amorphous SiO2 with 4.1 OH per nm², band of the twist of CH2 bonded to C and Si (mixed with the rock of CH3 bonded to C; the lower in wavenumber of 2 such; one mode per cell) at the reacting site after the step O-H* + O-Si(nPr)Cl2* → (O)2Si(nPr)Cl* + HCl (earlier: Si(nPr)Cl3 binds at O-H and loses Cl as HCl), 1.5 nm² cell by r2SCAN+rVV10 (remark: one small patch, and a learned potential made the glass; the product may have lower forms) => participation of the named motion in the band 46 %